crystal; theory; remark; optical dielectric constant; zero-frequency dielectric constant
amorphous Zn48Ge30Ga22 oxide; r2SCAN+rVV10; a learned potential made the glass; 3.54; 11.1
amorphous Si0.61P0.25Al0.14O2.055; r2SCAN+rVV10; "a learned potential made the glass; the cells have voids"; 2.18; 4.04
amorphous Zn0.35In0.33Ga0.32O1.325; r2SCAN+rVV10; a learned potential made the glass; 4.11; 14.1
amorphous Nb0.73Ge0.27O2.365; r2SCAN+rVV10; a learned potential made the glass; 3.86; 17.9